Calculations on fluorine on the antimony site in ordered AlSb0.5As0.5 in P-4m2, tetragonal (ordered phase of the alloy) with HSE06 yield a F–Al nearest-neighbour bond length for charge +2 of 1.88 Å, a displacement of F from the lattice site in charge state +2 of 1.21 Å, a F–Al nearest-neighbour bond length for charge 0 of 1.88 Å and a displacement of F from the lattice site in charge state 0 of 1.44 Å.